| Compound | Symmetry | Functional | D(E) averaged from about 0.2 eV below to about 0.2 eV above EF [states/eV per atom] |
|---|---|---|---|
| LaScIn2N4 | Cmmm | DFT (LDA) | 0.075 |